Computed values

the reaction C2H4* → CH2CH* + H* on Ru(10-11) by r²SCAN+rVV10//rev-vdW-DF2 (remark: the same calculation in rev-vdW-DF2 missed its lab check) -> forward activation barrier from the adsorbed reactant 0.35 eV, apparent activation energy relative to the gas-phase reactant -1.56 eV